DFT results

formula, space group, theory, V/N [Å³/atom]
Tl3AsSe2S, Cm, SevenNet-l3i5 (machine-learned potential), 31.2